Simulation summary

ZnTe, beryllium on the zinc site, sublattice concentration 1/16 / hybrid DFT (HSE06) / theoretical width of the largest electronic gap close to E$_F$: 2.279 eV / theoretical energy of the lowest unoccupied state relative to the highest occupied state: 2.279 eV; vs lab value: undoped ZnTe (zinc blende, F-43m): band gap = 2.25 eV
Ta$_2$W$_2$Ru (I4/mmm, tetragonal), neutral antisite ruthenium on the tantalum sublattice, 25 atoms/cell / DFT (r2SCAN) / average outward displacement of the defect's nearest neighbors: 0.000 Å / largest atomic shift in the host crystal: 0.139 Å
V$_3$CoNi$_2$ (P4/mmm, tetragonal), (110) facet, 7.1 Å thick / OFR2 / work function Φ: 4.38 eV
LuHOSe (P2$_1$/m, monoclinic), (010) facet, 7.8 Å thick / AM05 / IP: 4.71 eV